First-principles data

Within DFT-r2SCAN, Si-site Ru (Ru_{Si}) in ilmenite-type zinc metasilicate in No. 148 (1 out of 8) (remark: doubtful) is found to have a largest spin moment on one atom of 1.267 μB.
Within DFT-r2SCAN, In3Al2Sb5 in R3m is found to have a formation energy of -0.2 eV per atom.
Within DFT (LDA), a neutral vacancy on the Cl sublattice (V_{Cl}) (next to 5 Li) in CrLi5Cl8 in No. 65 (28-atom cell, chemical potentials of the pure elements) is found to have a formation energy of 3.5 eV.
Within DFT-r2SCAN, a neutral Zr antisite on the Nb site (Zr_{Nb}) in NbZr3C2N2 in No. 166 (32 atoms per supercell) is found to have a density of states within about 0.4 eV of the Fermi level of 0.297 states/eV per atom.
Within PET-OMat-S (machine-learned potential), ordered Cs0.5Li0.5I in No. 71 is found to have a formation energy of -1.5 eV per atom.
Within DFT (LDA), SrCaIr2Si2 in P4mm is found to have a density of states within about 0.4 eV of the Fermi level of 0.471 states/eV per atom.
As-site W (W_{As}) in Cu3AsS2Se2 in No. 42 (1 out of 4) was studied in DFT (LDA), where its density of states within about 0.4 eV of the Fermi level equals 0.283 states/eV per atom.
Within DFT-r2SCAN, MgPtPd2 in P4/mmm is found to have a density of states within about 0.4 eV of the Fermi level of 0.778 states/eV per atom.
Within optB88-vdW, the (100) surface of ordered Sr0.8Ca0.2S in No. 139 (4.2 Å thin film) (remark: doubtful: it includes the strain energy of another functional's geometry) is found to have a surface energy of 0.9 J/m².
A two-dimensional crystal of Sn2ZrSe6 was studied in TM, where its electron affinity equals 5.7 eV.
Nb4TaSr2O9 in No. 123 was studied in DFT-HSE06, where its density of states within about 0.4 eV of the Fermi level equals 0.121 states/eV per atom.
Within optB88-vdW, Te-site Sb (Sb_{Te}) (site 3 of 3) in ordered HfSSe0.25Te0.75 in No. 1 (1 out of 6) (remark: doubtful: the average over energy may be far from the value at the Fermi level itself, and can even change the other way) is found to have a density of states within about 0.4 eV of the Fermi level of 0.198 states/eV per atom.
Within DSH, O-site S (S_{O}) (site 2 of 2) in TiNa2TeO6 in No. 146 (1 out of 18) is found to have a computed widest gap near the Fermi level of 4.689 eV and a computed gap between filled and empty levels of 4.689 eV.
Within DFT-HSE06, a neutral vacancy on the Cd sublattice (V_{Cd}) in Pd3CdO4 in No. 223 (32 atoms per supercell) is found to have a density of states within about 0.4 eV of the Fermi level of 0.205 states/eV per atom.
Within mBEEF, the (100) surface of AlRh2Ta in No. 139 (8.1 Å thin film) is found to have a work function of 4.7 eV.
Within r2SCAN+D3(BJ), a neutral vacancy on the Se sublattice (V_{Se}) in ordered In0.5Ga0.5S0.75Se0.25 in No. 160 (32-atom cell, chemical potentials of the pure elements) is found to have a formation energy of 3.4 eV.
Ga2In3AsNSb3 in No. 1 was studied in DFT-r2SCAN, where its energy of mixing from In3Ga2N2Sb3 and In3Ga2As2Sb3 in the C2 structure equals 2.198 meV/atom.
Within PBEsol+D3(BJ), the (100) surface of Ga2Al3P5 in C2 (12.9 Å film) (remark: doubtful: it includes the strain energy of another functional's geometry) is found to have a surface energy of 1.9 J/m².
Within r2SCAN+SOC, the (10-10) surface of Fe5Si in P-3m1 (6.8 Å film) is found to have a work function of 4.2 eV.
Nb10SeO3 in Amm2 was studied in r2SCAN+rVV10 (remark: doubtful: it includes the strain energy of another functional's geometry), where its energy of mixing from Nb5O2 and Nb5Se2 in the I4/mmm structure equals 57.15 meV/atom.
Within HSE12s, the (100) surface of RbCl3 in No. 2 (5.5 Å thin film) is found to have a computed smallest direct gap of 4.082 eV.
Within DFT-HSE06, a neutral vacancy on the P sublattice (V_{P}) (site 1 of 3) in Ir3MnLa2P4 in No. 115 (30-atom cell, chemical potentials of the pure elements) (remark: doubtful: it includes the strain energy of another functional's geometry) is found to have a formation energy of -3.6 eV.
Within DFT-HSE06, AgPd3Te in No. 11 (remark: doubtful: it includes the strain energy of another functional's geometry) is found to have a formation energy of -0.4 eV per atom.
Co-site Ni (Ni_{Co}) in CuCoCa2N2 in No. 47 (1 out of 4) was studied in r2SCAN+rVV10 (remark: doubtful: it includes the strain energy of another functional's geometry), where its substitution energy equals -0.1 eV.
Within LAK, a neutral vacancy on the Sb sublattice (V_{Sb}) in Sr4Sb3 in No. 220 (28 atoms per supercell) is found to have a density of states within about 0.4 eV of the Fermi level of 0.431 states/eV per atom.
The (010) surface of NbVO4 in No. 60 (5.7 Å thin film) was studied in DFT-HSE06 (remark: doubtful: it includes the strain energy of another functional's geometry), where its surface energy equals 0.8 J/m².
Rh-site Pt (Pt_{Rh}) in RhV7 in No. 229 (1 out of 4) was studied in TM (remark: doubtful: it includes the strain energy of another functional's geometry), where its substitution energy equals -0.4 eV.
Within MACE-MPA-0 (machine-learned potential), a neutral S vacancy (next to 1 Ti and 2 Zr) in a sheet of Zr3TiS8 (36-atom cell, from the pure elements) is found to have a formation energy of 1.6 eV.
The (11-20) surface of TiWSi2C4 in No. 156 (6.3 Å thin film) was studied in HSE12s, where its ionization potential equals 4.5 eV.
Within SCAN+rVV10, a neutral Mg antisite on the Ba site (Mg_{Ba}) in AlMg3Ba2 in No. 166 (24-atom cell, chemical potentials of the pure elements) (remark: doubtful: it includes the strain energy of another functional's geometry) is found to have a formation energy of 1.0 eV.
The (010) surface of Cu3Co in No. 12 (7.4 Å thin film) was studied in WC (remark: doubtful: it includes the strain energy of another functional's geometry), where its surface energy equals 2.5 J/m².
Ca2AsH in No. 129 was studied in DFT-HSE06, where its computed smallest direct gap equals 2.205 eV.